Calculated properties

Compound & Space group & Case & Method & Surface energy [J/m²] \\
\hline
(001)-oriented YZrSn surface & No. 129 & - & r2SCAN+rVV10 & 0.89 \\
MgNb2O6 & P42/mnm & (110) surface & r2SCAN+rVV10 & 1.23 \\
(211)-oriented Fe$_2$WO$_6$ surface & No. 136 & - & DFT (r2SCAN) & 0.83 \\
CaCu7P8N16 & I-4 & (103) surface & DFT (r2SCAN) & 0.69 \\